Simulation summary

[MACE-MPA-0 (machine-learned potential)] CrTiHfN3 [I4mm], (110) surface, 6.5 Å film: specific surface energy = 1.24 J/m2
[PBE+D3(BJ)] NbMoWS6 [P1], sheet, 1 layer: WF = 5.89 eV
[DFT-PBEsol] CoPd [R3̄m], neutral palladium vacancy defect (VPd), supercell size: 32 atoms, chemical potential limit: Co-rich: E_f = 2.00 eV
[SevenNet-l3i5 (machine-learned potential)] TaWSe₄, neutral tantalum vacancy defect (VTa) in a sheet, 36-atom supercell, referenced to the pure elements: E_f = 3.31 eV
[DFT-PBEsol] beta-tin-type indium antimonide [I4̄m2], biaxially strained by -0.8% in the (001) plane: cell length a = 5.763 Å, c = 3.178 Å
[DFT-r2SCAN] silver arsenide [P6₃/mmc], neutral silver self-interstitial (Agᵢ), 24-atom supercell: largest displacement magnitude among host-lattice atoms = 0.729 Å
[MACE-MPA-0 (machine-learned potential)] AgCu₃O₂ [R3̄m]: elastic stiffness coefficient c44 = 2.43 GPa, ν (Hill average) = 0.465, polycrystalline longitudinal sound velocity = 3.534 km s⁻¹, aggregate shear-wave velocity VS = 0.903 km s⁻¹, Debye temperature from elastic wave velocities = 125.7 K
[DFT-PBEsol] tantalum diboride, slab model of the (112̄0) surface, around 9 angstroms thick, outermost tantalum swapped out for manganese: average nearest-neighbor distance = 1.941 Å, height difference Δz between the highest and lowest atoms = 7.651 Å, separation between a replacement atom and the closest atom in the rest of the thin film = 2.232 Å
[DFT-PBE] hexagonal tungsten mononitride [P6̄m2], (112̄0)-oriented surface, 8.6 Å thin film: specific surface energy = 1.67 J/m2
[revTPSS] HfSnO₄ [Pmma], nitrogen dopant on an oxygen site (NO) (next to 1 Hf and 1 Sn), N doping level: 12.5%: net spin magnetization integrated over the cell = 1 Bohr magnetons, largest single-site spin moment (m_max) = 0.570 Bohr magnetons
[vdW-DF-C09] Ta₂VC₃ [P3̄m1], (101̄0)-oriented surface, 5.4 Å thin film: calculated energy band gap = 0.00 eV
[DFT-PBEsol] TaNb [Pm3̄m]: enthalpy of formation = 0.00 eV/atom